First-principles data

| Formula | Functional | Computed smallest vertical gap relative to the band gap E<sub>g</sub>, both from DD-RSH-CAM [eV] | Range-separation parameter [Å⁻¹] |
|---|---|---|---|
| wurtzite ZnS | DD-RSH-CAM with spin-orbit coupling | 0.00 | 1.29 |